With GGA-PBEsol, we obtain for monoclinic Ag2Ba2S2Se (space group C2/m) a lowest q = 0 optical phonon frequency ν_opt (minus sign if imaginary) of 54.62 cm^-1. Calculations on tetragonal FeNi3Ti4 (space group P4/mmm) with SevenNet-0 (machine-learned potential) yield a lowest q = 0 optical phonon frequency ν_opt (minus sign if imaginary) of 68.07 cm^-1.